* Rb$_2$NiH$_4$ [I4/mmm, No. 139]: DFT (PBEsol) second-order elastic constant C$_{33}$ 31.91 GPa, second-order elastic constant C$_{44}$ 6.98 GPa, polycrystalline Poisson's ratio ν (Hill average) 0.297, polycrystalline longitudinal elastic wave velocity v$_l$ 2.925 km/s, polycrystalline shear wave velocity 1.573 km/s, Debye temperature derived from elastic moduli 195.1 K